DFT results

- amorphous 81.9SnO2-14.5SiO2-3.6Ga2O3 (mol%): r2SCAN with HSE06's shift (remark: a learned potential made the glass) calculated optical gap E_opt from Tauc extrapolation 2.519 eV, refractive index n at λ = 633 nm 1.979
- a-Si0.85Al0.15O0.558N0.911: r2SCAN with HSE06's shift (remark: a learned potential made the glass) calculated optical gap E_opt from Tauc extrapolation 4.856 eV, refractive index n at λ = 633 nm 1.834
- amorphous Ge27In19Te54: r2SCAN with HSE06's shift (remark: a learned potential made the glass; this method failed a lab check: Tauc gap, between like materials) calculated optical gap E_opt from Tauc extrapolation 0.512 eV
- a-Hf0.81Si0.19O1.085N0.61: r2SCAN with HSE06's shift (remark: a learned potential made the glass) calculated optical gap E_opt from Tauc extrapolation 3.692 eV, refractive index n at λ = 633 nm 2.242